Calculated properties

wurtzite zinc oxide, C replacing O, charge -1, spin 1/2, about C1 symmetry, nucleus: Zn with 1 C at 1.96 Å and 3 O at 1.98 to 2.03 Å, 1.96 Å from the atom with the most spin / PBEsol on HSE06 geometries / zinc-67 nuclear quadrupole coupling constant (NQCC): -11.5 MHz / net spin within the atom's Voronoi cell: 0.075 electrons